Calculated properties

Ba4SiCl4 (C2/m), (010) surface, 9.3 Å film; PBEsol; surface energy σ 0.41 J/m2
UMoC2 (Pnma), (001) surface, 5.5 Å film; PBEsol; near-Fermi-level density of states (DOS, window half-width ≈ 0.2 eV) 1.195 states/eV per atom